transition-state theory on r²SCAN+rVV10 run on bare W(110), reaction Ru(EtCp)2 → C14H17Ru* + H* (by C-H scission; Ru(EtCp)2 = bis(ethylcyclopentadienyl)ruthenium) at a full inhibitor layer of bis(dimethylamino)dimethylsilane (bound by SiMe2(NMe2)2 → SiC4H12N* + C2H6N*; 1.3 per nm²), 1.48 nm² cell, gas at 10 Pa (remark: not checked against measurements; an unconfirmed saddle; the inhibitors move aside, over an unknown barrier; with estimated vibrations) finished: Arrhenius activation energy of the reaction from the adsorbed state (250 °C) = 1.05 eV, log10 of the prefactor of the reaction from the adsorbed state in s⁻¹ (250 °C) = 12.6, log10 of the rate constant of the reaction from the adsorbed state in s⁻¹ (250 °C) = 2.5, log10 of the reverse rate constant in s⁻¹ (250 °C) = 2.5, log10 of the reaction probability per collision (250 °C) = -9.5
transition-state theory on rev-vdW-DF2//r²SCAN+rVV10 run on a-Al2O3 with a surface OH coverage of 7.2 per nm², reaction O-H* + Mo(PhEt)2 → O-Mo(PhEt)(PhEt·H)* (Mo(PhEt)2 = bis(ethylbenzene)molybdenum) at a full inhibitor layer of bis(dimethylamino)dimethylsilane (bound by SiMe2(NMe2)2 + H* → SiC4H12N* + C2H7N; 1.8 per nm²), less one molecule per cell,, 1.11 nm² cell, gas at 10 Pa (remark: not checked against measurements; an unconfirmed saddle; crowded by its periodic images; one patch of a glass that a learned potential made; the slab has a lower form; with estimated vibrations) finished: Arrhenius activation energy of the reaction from the adsorbed state (250 °C) = 1.53 eV, log10 of the rate constant of the reaction from the adsorbed state in s⁻¹ (250 °C) = -2.5, log10 of the forward rate per site in s⁻¹, ignoring the reverse reaction (250 °C) = -6.8
transition-state theory on optB88-vdW//r²SCAN+rVV10 run on clean copper (111) surface, reaction Co(CO)3(NO) → Co(CO)2(NO)* + CO*, 0.88 nm² cell, gas at 10 Pa (remark: r2SCAN+rVV10 missed its lab check on sticking probabilities) finished: Arrhenius activation energy of the reaction from the adsorbed state (250 °C) = 0.12 eV, log10 of the rate constant of the reaction from the adsorbed state in s⁻¹ (250 °C) = 12.8, log10 of the reverse rate constant in s⁻¹ (250 °C) = 5.6, log10 of the forward rate per site in s⁻¹, ignoring the reverse reaction (250 °C) = 3.5
transition-state theory on ωB97M-V//r²SCAN+rVV10 run on a-SiO2 with a surface OH coverage of 4.1 per nm², reaction O-H* + Ta(NMe2)5 → O-Ta(NMe2)4* + HNMe2 (Ta(NMe2)5 = pentakis(dimethylamido)tantalum) at a full inhibitor layer of acetic acid (bound by AcOH + OH* → C2H3O2* + H2O; 3.4 per nm²), less one molecule per cell,, 1.45 nm² cell, gas at 10 Pa (remark: not checked against measurements; from a constrained structure, not a true saddle; one patch of a glass that a learned potential made; the slab has a lower form; with estimated vibrations) finished: Arrhenius activation energy of the reaction from the adsorbed state (250 °C) = 0.20 eV, log10 of the rate constant of the reaction from the adsorbed state in s⁻¹ (250 °C) = 10.8, log10 of the reaction probability per collision (250 °C) = -3.1
transition-state theory on rev-vdW-DF2//r²SCAN+rVV10 run on amorphous Si3N4 with 4.3 F and 4.3 NH per nm², reaction F* + BuSH → SBu* + HF (BuSH = butanethiol), 1.16 nm² cell, gas at 10 Pa (remark: this method missed its lab check on sticking probabilities; its edge-sharing tetrahedra may be unusually reactive; one patch of a glass that a learned potential made; the slab has a lower form) finished: Arrhenius activation energy of the reaction from the adsorbed state (250 °C) = 1.67 eV, log10 of the rate constant of the reaction from the adsorbed state in s⁻¹ (250 °C) = -4.8, log10 of the reverse rate constant in s⁻¹ (250 °C) = 5.0, log10 of the reaction probability per collision (250 °C) = -16.5
transition-state theory on rev-vdW-DF2//r²SCAN+rVV10 run on clean molybdenum (110) surface, reaction Mo(CO)6 → Mo(CO)5* + CO* at a full inhibitor layer of hexafluoroacetylacetone (enol) (bound by Hhfac → C5HO2F6* + ½ H2; 2.6 per nm²), less one molecule per cell,, 1.54 nm² cell, gas at 10 Pa (remark: not checked against measurements; from a constrained structure, not a true saddle; the top may be a constrained point on the way into the layer; with estimated vibrations) finished: Arrhenius activation energy of the reaction from the adsorbed state (250 °C) = 0.56 eV, log10 of the rate constant of the reaction from the adsorbed state in s⁻¹ (250 °C) = 8.0, log10 of the reverse rate constant in s⁻¹ (250 °C) = -13.4, log10 of the reaction probability per collision (250 °C) = -3.5
transition-state theory on optB88-vdW//r²SCAN+rVV10 run on clean ruthenium (0001) surface, reaction Ru(chd)(CO)3 → Ru(chd)(CO)2* + CO* (Ru(chd)(CO)3 = tricarbonyl(1,3-cyclohexadiene)ruthenium) at a full inhibitor layer of bis(dimethylamino)dimethylsilane (bound by SiMe2(NMe2)2 → SiC6H17N2* + ½ H2; 1.9 per nm²), less one molecule per cell,, 1.57 nm² cell, gas at 10 Pa (remark: not checked against measurements; an unconfirmed saddle; with estimated vibrations) finished: Arrhenius activation energy of the reaction from the adsorbed state (250 °C) = 0.06 eV, log10 of the rate constant of the reaction from the adsorbed state in s⁻¹ (250 °C) = 12.5, log10 of the reverse rate constant in s⁻¹ (250 °C) = 9.1, log10 of the forward rate per site in s⁻¹, ignoring the reverse reaction (250 °C) = 4.2
transition-state theory on HSE06-D3(BJ)//r²SCAN+rVV10 run on a-HfO2 with a surface OH coverage of 6.7 per nm², reaction O-H* + Hf(OtBu)4 → O-Hf(OtBu)3* + tBuOH (Hf(OtBu)4 = tetrakis(tert-butoxo)hafnium) at a full inhibitor layer of bis(dimethylamino)dimethylsilane (bound by SiMe2(NMe2)2 + H* → SiC4H12N* + C2H7N; 1.7 per nm²), 1.19 nm² cell, gas at 10 Pa (remark: not checked against measurements; a higher saddle may lie on the way; a surface atom is drawn up, over an unknown barrier; an unconfirmed saddle; crowded by its periodic images; one patch of a glass that a learned potential made; with estimated vibrations) finished: Arrhenius activation energy of the reaction from the adsorbed state (250 °C) = 1.73 eV, log10 of the rate constant of the reaction from the adsorbed state in s⁻¹ (250 °C) = -3.9
transition-state theory on rev-vdW-DF2//r²SCAN+rVV10 run on TiN (100), bare, reaction Mo(NtBu)2(NMe2)2 → Mo(NtBu)2(NMe2)* + NMe2* (Mo(NtBu)2(NMe2)2 = bis(tert-butylimido)bis(dimethylamido)molybdenum) at a full inhibitor layer of aniline (bound by aniline → C6H6N* + ½ H2; 4.5 per nm²), 1.78 nm² cell, gas at 10 Pa (remark: not checked against measurements; from a constrained structure, not a true saddle; its electronic state is in doubt; with estimated vibrations) finished: Arrhenius activation energy of the reaction from the adsorbed state (250 °C) = 5.70 eV, log10 of the rate constant of the reaction from the adsorbed state in s⁻¹ (250 °C) = -46.4
transition-state theory on optB88-vdW//r²SCAN+rVV10 run on a-Ta2O5 with a surface OH coverage of 4.7 per nm², reaction [C6H5N]H* + Hf(NMe2)4 → [C6H5N]Hf(NMe2)3* + HNMe2 (Hf(NMe2)4 = tetrakis(dimethylamido)hafnium) at a full inhibitor layer of aniline (bound by aniline + OH* → C6H6N* + H2O; 3.9 per nm²), 1.27 nm² cell, gas at 10 Pa (remark: not checked against measurements; from a constrained structure, not a true saddle; one patch of a glass that a learned potential made; the slab has a lower form; with estimated vibrations) finished: Arrhenius activation energy of the reaction from the adsorbed state (250 °C) = 1.63 eV, log10 of the rate constant of the reaction from the adsorbed state in s⁻¹ (250 °C) = -7.2, log10 of the reaction probability per collision (250 °C) = -17.8